[PBE+D3(BJ)] TaW3Se8 (space group Pmm2) (remark: doubtful): N(E) within ~0.4 eV of EF = 0.259 states/eV per atom
[WC] NbSi₅C₆ (space group P3m1, trigonal): N(E) within ~0.4 eV of EF = 0.203 states/eV per atom
[GGA-PBEsol] gallium bismuthide (space group P4/nmm, tetragonal): N(E) within ~0.4 eV of EF = 0.341 states/eV per atom, direction-averaged Drude plasma frequency = 4.356 eV, Drude plasma frequency for light polarized in the basal plane = 4.724 eV, ħω_p,c = 3.505 eV, bulk resistivity × MFP, directional mean = 24.09 10⁻¹⁶ Ω m², in-plane ρλ product = 21.74 10⁻¹⁶ Ω m²
[r²SCAN] ordered Ta₀.₅Nb₀.₅O₂ (space group Pmmm, orthorhombic), under 9 GPa pressure: N(E) within ~0.4 eV of EF = 0.368 states/eV per atom
[GGA-PBE] CoNi₃Si₈ (space group P4/mmm, tetragonal), (001) plane strained biaxially by +1%: N(E) within ~0.4 eV of EF = 0.220 states/eV per atom, elastic strain energy = 1.437 meV per atom, average in-plane normal stress (+ tensile, − compressive) = 1.901 GPa
[GGA-PBEsol] Ti₂Hf₃Nb₂C₇ (space group Imm2, orthorhombic), (001) plane strained biaxially by -0.75%: N(E) within ~0.4 eV of EF = 0.244 states/eV per atom, elastic strain energy = 2.478 meV per atom, average in-plane normal stress (+ tensile, − compressive) = -4.644 GPa
[GGA-PBEsol] Ta4CN (space group P-3): N(E) within ~0.4 eV of EF = 0.328 states/eV per atom, ΔE relative to the P312 configuration = -7.946 meV per atom
[GGA-PBEsol] CoNiSi4 (space group C2/m), -1.5% uniaxial strain along [001]: N(E) within ~0.4 eV of EF = 0.200 states/eV per atom